Simulation summary

| compound | case | theory | remark | result |
|---|---|---|---|---|
| thermal ALD of CoSi2 on Co/Si-terminated CoSi2(110) from Co(CO)3(NO), then SiCl4, then H2 | doses: 10 Pa for 2 s then 100 Pa for 10 s then 100 Pa for 10 s, with 5 s purges | a mean-field microkinetic model on rev-vdW-DF2 (worse than guessing on published processes) | this model missed its lab check; the model has no sink for the precursor's carbon, so any that stays limits growth; saturation is unsure, as dense layers rebuild the surface; no growth of CoSi2, with solid Si3N4 favoured; that may be false, as this functional puts deposition too far uphill | net Co loading per cycle at T = 100 °C 0.00 atoms/nm²; net Si loading per cycle at T = 100 °C 0.00 atoms/nm²; net Co loading per cycle at T = 200 °C 0.00 atoms/nm²; net Si loading per cycle at T = 200 °C 0.029 atoms/nm²; net Co loading per cycle at T = 300 °C 0.022 atoms/nm²; net Si loading per cycle at T = 300 °C 0.044 atoms/nm² |
| thermal Co ALD on Co(0001) with Co(tmeda)Cl2 as the precursor and HCOOH as the co-reactant | doses: 10 Pa for 2 s then 100 Pa for 10 s, with 5 s purges, tmeda: tetramethylethylenediamine | a mean-field microkinetic model on rev-vdW-DF2 (worse than guessing on published processes) | this model missed its lab check; may miss an oxide, with no Hubbard U; the model has no sink for the precursor's carbon, so any that stays limits growth; no growth of Co; that may be false, as this functional puts deposition too far uphill | net Co loading per cycle at T = 300 °C 0.025 atoms/nm²; net Co loading per cycle at T = 400 °C 0.14 atoms/nm² |